Compound, System, Method, Remark, Result
amorphous SiO2 with 4.1 OH/nm², "reaction O-[C3H9Si]* + HfCp2Cl2 → O-Hf(C5H5)2Cl* + [C3H9Si]Cl (HfCp2Cl2 = dichlorobis(cyclopentadienyl)hafnium) at a full inhibitor layer of (dimethylamino)trimethylsilane (bound by SiMe3(NMe2) + H* → SiC3H9* + C2H7N; 2.8 per nm²), 1.45 nm² surface unit cell, gas-phase pressure of 10 Pa", transition-state theory on HSE06-D3(BJ)//r²SCAN+rVV10, not checked against measurements; a higher saddle may lie on the way; one patch of a glass that a learned potential made; the slab has a lower form; with estimated vibrations, "k_B T² d ln k/dT for the reaction from the adsorbed state at 250 °C 2.83 eV; log10(k/s⁻¹) from the adsorbed state at 250 °C -16.7; log k_b (base 10, backward reaction, s⁻¹) at 250 °C -5.9; log10 of the reaction probability at 250 °C -28.4"
a-Si3N4 slab terminated by NH2 (4.3 nm⁻²) and NH (4.3 nm⁻²), "reaction N-H* + RuCp2 → N-Ru(C5H5)* + CpH (RuCp2 = bis(cyclopentadienyl)ruthenium) at a full inhibitor layer of acetylacetone (enol) (bound by Hacac + NH2* → C5H7O2* + NH3; 3.4 per nm²), less one molecule per cell,, 1.16 nm² surface unit cell, gas-phase pressure of 10 Pa", transition-state theory on ωB97M-V//r²SCAN+rVV10, not checked against measurements; its edge-sharing tetrahedra may be unusually reactive; one patch of a glass that a learned potential made; the slab has a lower form; with estimated vibrations, "k_B T² d ln k/dT for the reaction from the adsorbed state at 250 °C 3.90 eV; log10(k/s⁻¹) from the adsorbed state at 250 °C -25.8; log k_b (base 10, backward reaction, s⁻¹) at 250 °C 7.7; log10 of the reaction probability at 250 °C -35.4"
amorphous Al2O3 with 7.2 OH/nm², "reaction OH* + EtOH → OEt* + H2O (EtOH = ethanol), 1.11 nm² surface unit cell, gas-phase pressure of 10 Pa", transition-state theory on rev-vdW-DF2//r²SCAN+rVV10, this method missed its lab check on sticking probabilities; one patch of a glass that a learned potential made; the slab has a lower form, "k_B T² d ln k/dT for the reaction from the adsorbed state at 250 °C 0.80 eV; log10(k/s⁻¹) from the adsorbed state at 250 °C 5.0; log k_b (base 10, backward reaction, s⁻¹) at 250 °C 10.3; log10 of the reaction probability at 250 °C -3.5"
TiN(100) (clean surface), "reaction Ru(tmm)(CO)3 → Ru(tmm)(CO)2* + CO* (Ru(tmm)(CO)3 = tricarbonyl(trimethylenemethane)ruthenium) at a full inhibitor layer of N,N-dimethylaniline (bound by PhNMe2 → C8H10N* + ½ H2; 2.2 per nm²), less one molecule per cell,, 1.78 nm² surface unit cell, gas-phase pressure of 10 Pa", transition-state theory on r²SCAN+rVV10, not checked against measurements; its electronic state is in doubt; with estimated vibrations, "k_B T² d ln k/dT for the reaction from the adsorbed state at 250 °C 0.39 eV; log10 of the attempt frequency for reaction from the adsorbed state in s⁻¹ at 250 °C 13.1; log10(k/s⁻¹) from the adsorbed state at 250 °C 9.4; log k_b (base 10, backward reaction, s⁻¹) at 250 °C 7.8; lg(r_f / s⁻¹) per site, reverse reaction excluded, T = 250 °C 4.0"
bare Cu(111) slab, "reaction RuO4 → RuO3* + O* at a full inhibitor layer of trichloro(propyl)silane (bound by Si(nPr)Cl3 → SiC3H7Cl2* + Cl*; 2.0 per nm²), 1.48 nm² surface unit cell, gas-phase pressure of 10 Pa", transition-state theory on rev-vdW-DF2//r²SCAN+rVV10, "not checked against measurements; from a constrained structure, not a true saddle; the inhibitors move aside, over an unknown barrier; the rate leaves out the wait in a deeper state, so may be far too fast; the top may be a constrained point on the way into the layer; with estimated vibrations", "k_B T² d ln k/dT for the reaction from the adsorbed state at 250 °C 0.35 eV; log10(k/s⁻¹) from the adsorbed state at 250 °C 8.7; log k_b (base 10, backward reaction, s⁻¹) at 250 °C -14.6; log10 of the reaction probability at 250 °C -2.7"
bare W(110) slab, "reaction EtI → C2H4* + I* + H* (in which further bonds part too; EtI = iodoethane), 1.13 nm² surface unit cell, gas-phase pressure of 10 Pa", transition-state theory on optB88-vdW//r²SCAN+rVV10, r2SCAN+rVV10 missed its lab check on sticking probabilities; a structure isn't fully relaxed, k_B T² d ln k/dT for the reaction from the adsorbed state at 250 °C 0.12 eV; log10(k/s⁻¹) from the adsorbed state at 250 °C 11.4; log10 of the reaction probability at 250 °C 0.0
amorphous HfO2 with 6.7 OH/nm², "reaction O-H* + MoO2Cl2 → O-MoO2Cl* + HCl at a full inhibitor layer of butanethiol (bound by BuSH + OH* → C4H9S* + H2O; 3.3 per nm²), less one molecule per cell,, 1.19 nm² surface unit cell, gas-phase pressure of 10 Pa", transition-state theory on ωB97M-V//r²SCAN+rVV10, not checked against measurements; one patch of a glass that a learned potential made; with estimated vibrations, "k_B T² d ln k/dT for the reaction from the adsorbed state at 400 °C 0.59 eV; log10(k/s⁻¹) from the adsorbed state at 400 °C 8.8; log k_b (base 10, backward reaction, s⁻¹) at 400 °C 11.0; log10 of the reaction probability at 400 °C -0.4"
bare Ru(0001) slab, "reaction HfCp(NMe2)3 → C11H22HfN3* + H* (by C-H scission; HfCp(NMe2)3 = (cyclopentadienyl)tris(dimethylamido)hafnium) at a full inhibitor layer of benzaldehyde (bound by benzaldehyde → C7H5O* + ½ H2; 2.5 per nm²), less one molecule per cell,, 1.57 nm² surface unit cell, gas-phase pressure of 10 Pa", transition-state theory on r²SCAN+rVV10, not checked against measurements; an unconfirmed saddle; with estimated vibrations, "k_B T² d ln k/dT for the reaction from the adsorbed state at 250 °C 0.46 eV; log10 of the attempt frequency for reaction from the adsorbed state in s⁻¹ at 250 °C 8.4; log10(k/s⁻¹) from the adsorbed state at 250 °C 3.9; log k_b (base 10, backward reaction, s⁻¹) at 250 °C 7.9; log10 of the reaction probability at 250 °C -4.7"
bare Co(0001) slab, "reaction HfI4 → HfI3* + I*, 0.84 nm² surface unit cell, gas-phase pressure of 10 Pa", transition-state theory on r²SCAN+rVV10, this method missed its lab check on sticking probabilities, "k_B T² d ln k/dT for the reaction from the adsorbed state at 250 °C 0.36 eV; log10 of the attempt frequency for reaction from the adsorbed state in s⁻¹ at 250 °C 12.1; log10(k/s⁻¹) from the adsorbed state at 250 °C 8.7; log k_b (base 10, backward reaction, s⁻¹) at 250 °C 9.7; lg(r_f / s⁻¹) per site, reverse reaction excluded, T = 250 °C 3.9"
bare Mo(110) slab, "reaction Ru(EtCp)2 → C14H17Ru* + H* (by C-H scission; Ru(EtCp)2 = bis(ethylcyclopentadienyl)ruthenium), 1.12 nm² surface unit cell, gas-phase pressure of 10 Pa", transition-state theory on optB88-vdW//r²SCAN+rVV10, r2SCAN+rVV10 missed its lab check on sticking probabilities; crowded by its periodic images; the adsorbed molecule has a nearly broken bond, k_B T² d ln k/dT for the reaction from the adsorbed state at 250 °C 0.25 eV; log10(k/s⁻¹) from the adsorbed state at 250 °C 11.1